crystal, symmetry, case, method, remark, result
K2TeSe2, Immm, -, r2SCAN meta-GGA, -, enthalpy of formation -0.95 eV/atom
CsKCl₂F₂, I4mm, -, HSE06 hybrid DFT, -, computed minimum direct band gap 4.59 eV
tetragonal lanthanum oxychloride, -, -, "r2SCAN, of the electrons alone, at long wavelengths", -, real part of the refractive index 2.010; birefringence magnitude 0.059
GeF₃, P2₁/c, -, r2SCAN meta-GGA, -, elastic shear modulus 10 GPa; E-modulus 26 GPa
Ca₃Zr₂TiO₉, P3c1, -, r2SCAN meta-GGA, -, mean atomic volume 12.6 Å3/atom
CsYO₂, I4̄2d, -, r2SCAN meta-GGA, -, enthalpy of formation -2.81 eV/atom
NiAs-type iron mononitride, -, -, r2SCAN meta-GGA, -, ρ 6.69 g/cm^3; signed distance to the hull of all other phases (positive above) 161 meV per atom; E_coh 4.70 eV/atom; density of states at the Fermi level 0.26 per eV per atom
Fe₂AlSi, Fm3̄m, -, r2SCAN meta-GGA, -, mean atomic volume 10.7 Å3/atom
niobium oxydichloride (NbOCl₂), C2, -, HSE06 hybrid DFT, -, computed minimum direct band gap 1.93 eV
NaTlS, P4/nmm, -, HSE06 hybrid DFT, -, net magnetic moment μ 0.00 μB/atom
WC-type niobium mononitride, P6̄m2, -, DFT (PBEsol), -, line resistivity at 8 nm linewidth and 300 K (square cross-section) 79.7 uOhm cm
K₄P₃, Cmcm, -, r2SCAN+rVV10, -, enthalpy of formation -0.53 eV/atom
CsP5, Imm2, -, "r2SCAN with independent particles and HSE06's gap, where absorption reaches 1 per μm", "by direct transitions alone, 0.33 eV above the indirect gap", E(α = 1 μm⁻¹) 2.88 eV
calcium iodide (CaI₂), Fd3̄m, temperature: 300, "Boltzmann equation in PET-MAD, on a structure that the potential relaxed and DFT didn't", -, "relative weight of the Wigner coherence term in κ_lat at 300 K (BTE with an ML interatomic potential) 6 %; MLIP-BTE ratio of four-phonon to total scattering for heat-conducting modes at T = 300 K 11 %; phonon mean free path at 50% cumulative lattice thermal conductivity at 300 K (BTE, machine-learning potential) 34.9 nm"
NaGeP, P6₃mc, -, "r2SCAN, averaged at 300 K", -, avg. mh* 0.457 m0
Cd(NO₃)Br, P2₁, -, DD-r2SCANH with spin-orbit coupling, -, "smallest vertical gap relative to the band gap Eg, both from DD-r2SCANH 0.02 eV"